DFT results

| Compound | Symmetry | Case | Theory | Remark | Formation energy [eV] |
|---|---|---|---|---|---|
| Zr2PtSi2 | Immm, No. 71 | neutral Pt on the Si site (PtSi), vs. pure elements, 35 atoms/cell | rMS-RPBEl | doubtful: it includes the strain energy of another functional's geometry | 0.38 |
| Co3Ni5 | Pmm2, No. 25 | neutral Ni monovacancy (VNi) (site 2 of 5), Co-rich case, periodic cell with 32 atoms | PBEsol | - | 1.63 |
| Ba2Ti5O9 | P4/mmm, No. 123 | neutral H interstitial (H_i), vs. pure elements, 32 atoms/cell | SevenNet-0 (machine-learned potential) | - | 0.03 |
| FeAlSi | I4mm, No. 107 | neutral Si monovacancy (VSi), vs. pure elements, 27 atoms/cell | MACE-MPA-0 (machine-learned potential) | - | 0.42 |
| ordered Cd0.125Zn0.875O | P3m1, No. 156 | neutral O monovacancy (VO) (site 5 of 8), vs. pure elements, 64 atoms/cell | PBEsol | - | 3.86 |
| Ba2NiCu | R3m | neutral Ba vacancy (site 2 of 2), 28-atom cell, from the pure elements | PBEsol | - | 1.91 |
| Ta2Ti3C5 | R-3m | neutral C vacancy (next to 6 Ti), 40-atom cell, from the pure elements | PBEsol | - | 0.80 |
| TaNbP2 | Pc | neutral Nb interstitial, 32-atom cell, from the pure elements | PBEsol | doubtful: a label or description may not fit the structure that was computed | 6.98 |
| Co5Ni3Si4 | Pm, No. 6 | neutral Ni monovacancy (VNi) (site 2 of 3), vs. pure elements, 24 atoms/cell | r2SCAN | - | 1.17 |
| MnBr2 (manganese bromide) | P63mc, No. 186 | neutral Mn monovacancy (VMn), Br-rich case, periodic cell with 24 atoms | HSE06 | doubtful: it includes the strain energy of another functional's geometry | 1.12 |
| Ti3Pt2PdZn2Al | Amm2, No. 38 | neutral Pt monovacancy (VPt), vs. pure elements, 27 atoms/cell | BEEF-vdW | doubtful: it includes the strain energy of another functional's geometry | 3.36 |
| HfZr3Sb2As2 | P3m1, No. 156 | neutral Zr monovacancy (VZr) (site 2 of 3), vs. pure elements, 32 atoms/cell | r²SCAN+SOC | doubtful: it includes the strain energy of another functional's geometry | 2.98 |